{"formula": "LiMoO2(PO4)", "sg": "Pbcn", "xc": "HSE06", "calculated direct band gap [eV]": 4.04, "calculated band gap including spin-orbit coupling [eV]": 4.04}
{"formula": "Rb₇NaZn₂O₆", "sg": "P-1, #2", "xc": "HSE06", "calculated direct band gap [eV]": 3.08, "calculated band gap including spin-orbit coupling [eV]": 3.07}
{"formula": "CaCd₂Cl₆", "sg": "R3, #146", "xc": "HSE06", "calculated direct band gap [eV]": 5.04, "calculated band gap including spin-orbit coupling [eV]": 5.01}
{"formula": "NdN", "sg": "Fm-3m", "xc": "HSE06", "remark": "4f levels left out", "calculated direct band gap [eV]": 0.71}
{"formula": "K₂PbNpSe₄", "sg": "P2/m, #10", "xc": "HSE06", "calculated direct band gap [eV]": 1.53}
{"formula": "EuGd2O4", "sg": "Fd-3m", "xc": "HSE06", "calculated direct band gap [eV]": 2.18}
{"formula": "Tl2CaPtO6", "sg": "P21/c", "xc": "r2SCAN", "calculated direct band gap [eV]": 0.44, "calculated band gap including spin-orbit coupling [eV]": 0.21}
{"formula": "AgFeGe2O6", "sg": "C2/c", "xc": "HSE06", "calculated direct band gap [eV]": 3.52}
{"formula": "NaHg(SO₄)F", "sg": "C2/c, #15", "xc": "HSE06", "calculated direct band gap [eV]": 3.79, "calculated band gap including spin-orbit coupling [eV]": 3.65, "calculated spin-orbit-corrected direct band-gap energy [eV]": 3.74}
{"formula": "In4Sn3O12", "sg": "P-1", "xc": "GW (G0W0 from r2SCAN)", "calculated direct band gap [eV]": 3.09, "spectral weight of the quasiparticle peak at the VBM": 0.76, "quasiparticle residue at the bottom of the conduction band": 0.83, "calculated band gap including spin-orbit coupling [eV]": 3.06, "calculated spin-orbit-corrected direct band-gap energy [eV]": 3.10, "measured": "In4Sn3O12 (R-3): optical gap = 3.5 eV (rough estimate from transmission spectrum, degenerate n-type sputtered film, optical transmission); In4Sn3O12 (phase not stated): optical gap = 3.5 eV (film, 1e+21 carriers per cm³, 298 K, rough value, sputtered at room temperature, degenerate n-type, optical transmission)"}
{"formula": "C₉H₁₃Cl₂N₃O", "sg": "P-1, #2", "xc": "HSE06", "calculated direct band gap [eV]": 2.95, "calculated band gap including spin-orbit coupling [eV]": 2.80}
{"formula": "cubic K3Sb", "sg": "Fm-3m", "xc": "HSE06", "calculated direct band gap [eV]": 1.47, "calculated band gap including spin-orbit coupling [eV]": 1.31, "calculated spin-orbit-corrected direct band-gap energy [eV]": 1.31, "measured": "band gap = 1.4 eV (cubic, p-type photocathode), band gap = 1.4 eV (cubic, p-type)"}